Calculated properties

We ran HSE06 hybrid DFT on a C-site vacancy in LiCa$_{2}$C$_{3}$H (No. 127) (Wyckoff position 2d (0, 0.5, 0)) and found that its transition level above valence band (-1/-2) is 1.83 eV and its transition level below conduction band (-1/-2) is 0.16 eV. We ran r2SCAN meta-GGA on a Co atom occupying a Nb site in non-crystalline Nb$_{28.57}$O$_{71.43}$ (mean across sites) (remark: the same calculation in HSE06 failed its lab check; a learned potential made the glass) and found that its transition level above valence band (-2/-3) is 1.98 eV and its transition level above valence band (-3/-4) is 3.29 eV. We ran DD-RSH-CAM on a Nb atom occupying a Ti lattice site in Cu$_{2}$TiSe$_{3}$ (No. 12) (remark: further charges may be stable) and found that its transition level above valence band (+1/0) is 0.39 eV and its transition level below conduction band (+1/0) is 0.55 eV. When a Ge-site vacancy in chalcopyrite CdGeAs$_{2}$ is calculated with HSE06 hybrid DFT, the transition level above valence band (+2/0) is 0.04 eV and the transition level below conduction band (+2/0) is 0.48 eV. We ran r²SCAN with HSE06 band edges on a H-site vacancy in K$_{3}$ErSi$_{3}$O$_{8}$(OH)$_{2}$ (No. 62) (remark: 4f levels left out) and found that its transition level above valence band (+1/0) is 1.38 eV and its transition level below conduction band (+1/0) is 5.15 eV. When In on Cu's site in Cu2InBSe4 (I-4) (site 2c at 0 0.5 0.25) is calculated with DD-RSH-CAM (remark: further charges may be stable), the transition level above valence band (+2/0) is 1.29 eV, the transition level below conduction band (+2/0) is 0.83 eV, the transition level above valence band (0/-2) is 2.09 eV and the transition level below conduction band (0/-2) is 0.03 eV. We ran HSE06 hybrid DFT on an interstitial Cr atom in InP (remark: further charges may be stable) and found that its transition level above valence band (+2/+1) is 0.13 eV and its transition level below conduction band (+2/+1) is 1.28 eV. When a La atom occupying a Ba lattice site in Ba$_{3}$Sr$_{4}$O$_{7}$ (No. 71) (2a (0, 0, 0)) is calculated with r²SCAN with HSE06 band edges (remark: further charges may be stable), the transition level above valence band (+1/0) is 3.85 eV.